Computed values

Calculations on the defect chalcopyrite zinc aluminum telluride(102) surface with r2SCAN yield a surface energy σ of 0.45 J m⁻².
With HSE06 with spin-orbit coupling where it matters, averaged at 300 K, over all directions, we obtain for AlCdSbTe (R3m) a ⟨mh*⟩ (HSE06) of 0.34 m_e.
With r²SCAN+U, we obtain for a (010) slab of Li2MnSiO4 (lithium manganese orthosilicate) (Pmn21) an E_vac − E_VBM of 5.05 eV.
With r2SCAN, we obtain for the ordered In0.125Ga0.875N(021) surface (Cm) a surface energy σ of 1.74 J m⁻².
With HSE06, we obtain for DyPoBr (Pmmn) (remark: 4f levels left out) a computed VBM–CBM gap of 1.41 eV.
With HSE06, we obtain for TiK2TeO6 (P-31c) a computed lowest direct bandgap of 4.07 eV and a computed SOC-corrected band gap of 3.99 eV.
With r2SCAN, we obtain for Ir5MnMg2B2 (P4/mbm) a K0 of 222 GPa.
When Nd2O3 (P-3m1) is measured, the density is 7.2 g/cm³. Calculations on Nd2O3 (neodymia) (P-3m1) with r2SCAN yield a mass per unit volume of 7.21 g cm⁻³ and an E_hull (compound itself excluded from the hull) of 6 meV/atom.
With r²SCAN+rVV10, we obtain for Ga3Hg2Ag3Te8 (P-4) a mass per unit volume of 6.49 g cm⁻³, an E_hull (compound itself excluded from the hull) of 7 meV/atom and a cohesive energy of 2.77 eV/atom.
With HSE06, we obtain for SrPO3F (strontium monofluorophosphate) (P21/c) a computed VBM–CBM gap of 7.33 eV.
With r²SCAN+rVV10, we obtain for ZnMg2Se2S (Cmc21) a mass per unit volume of 3.56 g cm⁻³, an E_hull (compound itself excluded from the hull) of 46 meV/atom and a cohesive energy of 3.59 eV/atom.
Calculations on Bi3AsTe6 (R3m) with HSE06 yield a computed lowest direct bandgap of 0.85 eV, a computed SOC-corrected band gap of 0.14 eV, a mass per unit volume of 7.10 g cm⁻³ and an E_hull (compound itself excluded from the hull) of 30 meV/atom.
With r²SCAN+U, we obtain for Co16BeCa3O32 (P1) a modulus of elasticity in shear of 62 GPa and an E of 156 GPa.
Calculations on the ordered Mg0.2Zn0.8O(010) surface (Cmc21) with r2SCAN yield an E_vac − E_VBM of 5.85 eV.
With r²SCAN+rVV10, we obtain for Au2Sr5O8 (I4/mmm) a K0 of 106 GPa.
Calculations on MgPb2O5 (Cmcm) with r2SCAN yield a K0 of 117 GPa.
With derived from HSE06, and from the study of doping limits (r²SCAN+rVV10, against HSE06's band edges), we obtain for SnCu2Rb2Te4 (Ibam) an energy difference between the n-type and p-type doping limits of 0.82 eV.
Calculations on ordered Mg0.5Hg0.5SnP2 (I-4) with r2SCAN yield an E_f of -0.21 eV/atom.
With PBEsol, we obtain for the (101) surface of Sc2Au (Pnma) a workfunction of 3.65 eV.
Calculations on PdBa2O3 (Immm) with HSE06 yield a computed lowest direct bandgap of 2.15 eV and a computed SOC-corrected band gap of 1.69 eV.
With r²SCAN+rVV10, against HSE06's band edges, we obtain for interstitial N in MgBeTe2 (I-42d) a defect acceptor level above the valence band edge of 1.12 eV.
With r2SCAN, we obtain for Er5S7 (C2/m) a modulus of elasticity in shear of 44 GPa and an E of 114 GPa.
Calculations on Ga2TeSe2 (Cc) with HSE06 yield a computed VBM–CBM gap of 1.13 eV.
Calculations on interstitial F in YGe64 (P-43m) with r2SCAN yield a binding energy of a single interstitial F atom of 3.52 eV, a change in cell volume induced by one extra fluorine atom of 6.2 Å3 and a net cell magnetic moment change ΔM for one added F atom of 0.00 μ_B.
Calculations on a neutral Se vacancy in NaTb3Se4 (Pm-3m) (Se-rich) with r²SCAN+rVV10 yield an energy of formation of 4.72 eV.
With r2SCAN, we obtain for the Al2Mn3Th(10-10) surface (P6/mmm) (remark: on the ThMn side of (10−10), next to Mn and Th, at a higher saddle than the lowest, with the bond at 1.23 Å) an ETS for N2 dissociation in r2SCAN of -1.034 eV.
Measurements on Ge4As2Te7 (R-3m) find a density of 6.3 g/cm³ (trigonal, X-ray density). With r²SCAN+rVV10, we obtain for Ge4As2Te7 (R-3m) a mass per unit volume of 6.27 g cm⁻³, an E_hull (compound itself excluded from the hull) of 37 meV/atom and a cohesive energy of 3.06 eV/atom.
Calculations on the WTaB(061) surface (Cmcm) with r2SCAN yield a surface energy σ of 3.67 J m⁻².
With r²SCAN+rVV10, quasi-harmonic to first order, we obtain for SnInO2 (R-3m) an αV/3 at 300 K (r2SCAN) of 9.1 ppm/°C, an average linear thermal expansion coefficient from 300 to 1000 K calculated with r2SCAN of 10.2 ppm/°C, a r2SCAN Grüneisen parameter γ at 300 K of 1.46 and a (∂P/∂T)_V at 300 K (r2SCAN) of 3.29 MPa/K.
Calculations on the ZnNiSc(011) surface (Cmcm) (spin-unpolarized) with r²SCAN+rVV10 yield a workfunction of 3.69 eV.
With r²SCAN+rVV10, we obtain for VSe2Br2 (P-1) a mean atomic volume of 27.6 A^3/atom.
Calculations on the Ni2Sc7Te2(031) surface (Imm2) with r2SCAN yield a surface energy σ of 1.04 J m⁻².